Simulation summary

With HSE06 with independent particles, we obtain for Ga2AlTe3 (space group C2/m) (wavelength: 405) an optical absorption coefficient at 405 nm (HSE06 bands) of 13.00 per μm and an independent-particle optical dielectric constant from the HSE06 band structure of 7.87.